Calculated properties

Task: estimate the r²SCAN+rVV10 result for the reaction H(surface) + 1/2 Cl2(g) → Cl(surface) + 1/2 H2(g) on diamond(111), with one H on each top C atom, after replacing 18.3 H per nm² by Cl (0.88 nm² cell) (remark: this method missed its lab check on metals; a rebuilt layer, which a real surface needn't reach).
Answer: avg. reaction energy, zero to current coverage 1.13 eV

Task: estimate the LAK on r²SCAN geometries result for an O atom (bonded to 2 In and 2 Ga; 2.70 Å from the defect) at an O vacancy (charge 0; the missing O was bonded to 2 In and 1 Ga; nearest metals Ga at 1.6 Å, In at 1.8 Å, In at 2.5 Å, In at 3.3 Å and In at 3.5 Å) in amorphous 4:1:1 indium-gallium-zinc oxide (remark: such values missed their lab check; a learned potential made the glass).
Answer: C_Q(¹⁷O) -1.48 MHz

Task: estimate the r2SCAN result for an O atom (bonded to 3 Ga; 2.47 Å from the defect) at interstitial H (charge -1; as H on metal; nearest metals Ga at 1.5 Å, Ga at 2.3 Å, Ga at 2.9 Å, Ga at 3.3 Å and In at 3.4 Å) in amorphous In-Ga oxide (In:Ga = 1:5) (remark: not checked against measurements; a learned potential made the glass; usually not the lowest form at this charge; without the cell's charged background, about 0.2 eV higher per unit of positive charge; with the core hole its sign may differ).
Answer: initial-state O 1s core-level shift (CLS) from the mean O binding energy in the defect-free film -0.33 eV and defect-induced initial-state shift in the O 1s binding energy of the same atom 0.01 eV

Q: What does HSE06 give for C on N's site near the interface of Al2O3 on GaN(0001) (1.5 Å into the GaN from interface 1, the Ga face, (0001), of GaN against Al2O3) (remark: one site in one model; one charge is only metastable; includes a wider rearrangement of the stack; its depth differs with its charge; this method missed its lab check)?
A: The energy of the +5/+4 transition level relative to the valence-band edge of GaN is -0.45 eV.

Q: What does binary-encounter-Bethe (BEB) theory on G0W0 levels//ωB97X-D3(BJ) give for gaseous RhOCl2 (name: dichlorooxorhodium) (remark: not checked against measurements)?
A: The Maxwellian electron-impact ionization rate coefficient at Te = 2 eV is 2.3e-16 m³/s, the Maxwellian electron-impact ionization rate coefficient at Te = 3 eV is 2.2e-15 m³/s, the Maxwellian electron-impact ionization rate coefficient at Te = 5 eV is 1.6e-14 m³/s and the Maxwellian electron-impact ionization rate coefficient at Te = 10 eV is 8.7e-14 m³/s.

Task: estimate the HSE06 result for a pair made of a nitrogen monovacancy and a substitutional beryllium impurity at the aluminum site in wurtzite AlN (most stable geometry for each charge state) (remark: not checked against measurements).
Answer: (2+/+) double donor level above the valence band 1.57 eV, linear pressure coefficient of ε(+2/+1) − E_VBM -27 meV/GPa and pressure coefficient of EC − ε(+2/+1) 71 meV/GPa

Q: What does LAK on r²SCAN geometries give for an O atom (bonded to 2 In, 1 Ga and 1 Zn; 3.20 Å from the defect) at an O vacancy (charge +2; the missing O was bonded to 4 In; nearest metals In at 2.1 Å, In at 2.4 Å, In at 2.4 Å, In at 2.7 Å and In at 3.6 Å) in amorphous 10:1:1 indium-gallium-zinc oxide (remark: such values missed their lab check; a learned potential made the glass)?
A: The C_Q(¹⁷O) is -2.06 MHz.

Q: What does harmonic transition-state theory on r²SCAN+rVV10//rev-vdW-DF2 give for COH(ads) → OH(ads) + C(ads) on HfSi(210) with Si termination, indexed with axes b < c < a (remark: the same calculation in rev-vdW-DF2 missed its lab check on barriers)?
A: The log10 of the forward rate coefficient in s⁻¹ at 200 °C is 6.2, the log10 of the forward rate coefficient in s⁻¹ at 300 °C is 7.5 and the log10 of the forward rate coefficient in s⁻¹ at 400 °C is 8.4.

Q: What does r2SCAN give for a substitutional lead impurity at the indium site in cubic Al3InP4 [P-43m, cubic] (alloy with an ordered atomic arrangement) (remark: this charge state isn't settled)?
A: The r_min(Pb–P), charge state q = 0 is 2.67 Å and the Pb dopant offset from the lattice site at q = 0 is 0.01 Å.

Q: What does HSE06 give for a Si dangling bond (backed by two C and one O) with added H near the interface of SiO2 on 3C-SiC(001) (0.8 Å into the 3C-SiC from interface 2) (remark: one site in one model)?
A: The M_tot (spin) for charge state 0 is 0.00 Bohr magnetons.

Q: What does r²SCAN on HSE06 geometries give for a substitutional technetium impurity at the titanium site in rutile TiO2 (charge -1, spin 1, about D2h symmetry, nucleus: Ti with 6 O at 1.86 to 2.05 Å, 2.84 Å from the atom with the most spin, mean of 2 alike) (remark: hardly checked against measurements for such a metal; much of the isotropic part may be the PAW potential's error; the orbital term is left out, and may be large; in a test radical the isotropic part was over 25% off the all-electron value)?
A: The isotropic HFCC of titanium-47 is -0.84 MHz.

Q: What does r²SCAN on HSE06 geometries give for a substitutional technetium impurity at the zirconium site in monoclinic ZrO2 (charge 0, spin 3/2, about C1 symmetry, nucleus: Tc with 6 O at 1.94 to 2.16 Å, part of the defect and with the most spin) (remark: not checked against measurements)?
A: The quadrupole coupling constant CQ of ⁹⁹Tc is -11.6 MHz.